Computed values

We ran r2SCAN on triclinic CsNb3S6 (#1) and found that its cell volume per atom is 27 Å^3/atom.

When Li2FeVO4 (P1) is calculated with r²SCAN+U, the cell volume per atom is 9 Å^3/atom.